compound; space group; system; method; remark; work function [eV]
Ba3Ag4Sn2; C2/m; (010) surface, 9.6 Å film; HSE06; -; 3.25
intermetallic WCo8(001) slab; I4/mmm, no. 139; 5.2 Å thick layer; HSEsol; -; 4.37
scandium manganese silicide ScMnSi; -; (100)-oriented slab, with a thickness of about 8 Å, orientation given in the ordered crystal's own axes; HSE06; doubtful; 3.68
intermetallic YCo2Zn(11-20) slab; R3m, no. 160; 4.0 Å thick layer; r2SCAN; doubtful; 4.17
intermetallic Cu4Al; -; (110)-oriented slab, film thickness ~12 Å, {210}-oriented with respect to the parent cubic axes; optPBE-vdW; -; 4.47
hafnium titanium carbide Hf4TiC5; -; (100)-oriented slab, slab thickness ca. 7 Å, Miller indices {310} in the underlying cubic lattice, Ge substitution at the outermost C positions; PBEsol; -; 3.84
copper bismuth sulfide CuBiS2; Fdd2, no. 43; (100) facet, 5.7 Å thick layer; PBEsol; -; 5.04
palladium silver boride Pd6Ag2B; Fm-3m, no. 225; (111) facet, 13.9 Å thick layer; PBEsol; -; 5.02
potassium nickel selenide K2Ni3Se4; Fddd, no. 70; (010) facet, 10.4 Å thick layer; PBEsol; -; 3.99
Ca2Pd2Au3; C2/m; (001) surface, 6.4 Å film; HSE06; -; 4.24
Sc5Se4S; Immm; (010) surface, 5.3 Å film; r2SCAN; -; 3.30
intermetallic Sc3NiZn2(010) slab; Cmmm, no. 65; 6.9 Å thick layer; PBEsol; -; 3.99
intermetallic Mg4Co(001) slab; C2/c, no. 15; 11.7 Å thick layer; HSE06; doubtful; 3.36
PtSnTe; Pca21; (100) surface, 6.5 Å film; PBEsol; -; 4.36
Sr4ZnIn; -; (110) film, about 8 Å thick, with Ga for the outermost In; r2SCAN; -; 2.78
magnesium lanthanum palladium silicide MgLaPdSi2; I-4m2, no. 119; (100) facet, 6.3 Å thick layer; LDA; -; 4.06
intermetallic CoCu3(11-20) slab; P-6m2, no. 187; 5.0 Å thick layer; PBEsol; -; 4.54
hafnium titanium nitride Hf2Ti2N3; C2/m, no. 12; (001) facet, 5.1 Å thick layer; optB88-vdW; -; 3.24
intermetallic Ti5Ru3(110) slab; P4/mmm, no. 123; 6.5 Å thick layer; PBEsol; -; 4.39
yttrium gold silicide Y2AuSi2; P4/mbm, no. 127; (100) facet, 13.6 Å thick layer; HSE06; -; 3.05
Y4CoAg; C2/c; (010) surface, 12.1 Å film; HSE06; -; 3.18
intermetallic Ti4PtZn; -; (101)-oriented slab, approx. thickness 9 Å, Nb instead of the outermost Ti; HSE06; -; 3.57
Mo2NbSSe5; Cm, no. 8; free-standing 2D crystal, 2 layers thick; r2SCAN+D3(BJ); doubtful; 5.65
cobalt manganese sulfide CoMnS3; P21/m, no. 11; (010) facet, 9.8 Å thick layer; WC; doubtful; 5.25
iridium silicide Ir3Si; I4/mcm, no. 140; (101) facet, 10.9 Å thick layer; mBEEF; -; 5.27
Ag5Cu3; C2/m; (100) surface, 9.0 Å film; r2SCAN; -; 4.22
intermetallic ScRhAu2(100) slab; I-4m2, no. 119; 6.1 Å thick layer; PBEsol; -; 4.26
TaSi2C3(110) slab; Cmc21, no. 36; 14.7 Å thick layer; vdW-DF3-opt1; -; 3.72
CoAg2Cu3; P-3m1; (10-10) surface, 6.9 Å film; PBEsol; -; 4.56
intermetallic CaScTiPt2(100) slab; I-4m2, no. 119; 6.6 Å thick layer; r2SCAN; -; 3.62
zirconium tantalum carbide Zr3Ta2C5; -; (100)-oriented slab, slab thickness ca. 14 Å, Miller indices {211} in the underlying cubic lattice, Al substitution at the outermost Ta positions; HISS; -; 5.22
intermetallic CaPtPdGa2(100) slab; P4/nmm, no. 129; 4.1 Å thick layer; LDA; -; 3.77